Calculated properties

Formula; Case; Theory; Length of the Al–H bond in the adsorbed state [Å]
AlH(acac) adsorbed on Ru(0001); acac: acetylacetonate; rev-vdW-DF2; 1.89
AlH(CH3)Cl adsorbed on the Al-terminated θ-CuAl2(001) surface; -; rev-vdW-DF2; 1.75